First-principles data

* Ga4N3P (space group R3m), neutral Ga vacancy (site 2 of 4), 32-atom cell: DFT-PBEsol electronic DOS in a window of about ±0.4 eV centered on the Fermi energy 0.200 states/eV per atom
* ScV₂B₆ (space group P6/mmm), neutral point defect Bᵢ, 27 atoms per supercell: MVS electronic DOS in a window of about ±0.4 eV centered on the Fermi energy 0.333 states/eV per atom
* Ni5Ga6 (space group C2/m), neutral O interstitial, 33-atom cell: DFT-PBEsol (remark: doubtful: it relaxed to a cell whose proportions differ from the given one's by over 8%) electronic DOS in a window of about ±0.4 eV centered on the Fermi energy 0.399 states/eV per atom
* CoPt₅ (space group P6̄2m): DFT-PBEsol electronic DOS in a window of about ±0.4 eV centered on the Fermi energy 1.425 states/eV per atom, spin polarisation in the vicinity of the Fermi level -32.33 %, highest spin moment of any atom 2.131 Bohr magnetons